Simulation summary

compound; case; theory; remark; ²⁹Si isotropic hf coupling (A_xx + A_yy + A_zz)/3 [MHz]; b(²⁹Si) (A∥ = a + 2b) [MHz]
c-silicon; (Au_Si–Al_Si) defect complex, charge +1, spin 1/2, about Cs symmetry, nucleus: Si with 4 Si at 2.35 to 2.36 Å, 3.74 Å from the atom with the most spin, mean of 2 alike; HSE; the isotropic part lacks core polarization; -12.6; -4.42